Formula & System & Functional & Remark & Shortest O–Ga bond length [Å] & Longest O-Ga bond distance [Å] \\
\hline
bare non-crystalline InGaZnO₄ & surface O atom (bonded to 3 Ga; 2.8 Å below the surface's top heavy atom) & r²SCAN+rVV10 & one small patch, and a learned potential made the glass & 1.87 & 1.95 \\